Simulation summary

C7H6ClN3O4S2 in P1, (001)-plane biaxial strain: +1.5% / HSE06+BSE / lowest direct exciton binding energy 1.614 eV / excitation energy of the lowest-lying bright excitonic state 3.172 eV / refractive index at λ = 589 nm from the Bethe–Salpeter equation 1.926
AgBPt in P-3m1, uniaxial [11-20] strain of -2% / PET-OMAD-S (machine-learned potential) / E_strained − E_unstrained 0.350 meV per atom / tension-positive uniaxial stress -1.739 GPa
NiCuIr in Imma, at 4.5 GPa / DFT (r2SCAN) / net magnetization 0.51 μ_B/atom
RuCu2O5 in I4mm / mBEEF / D(E) averaged from about 0.2 eV below to about 0.2 eV above EF 0.230 states/eV per atom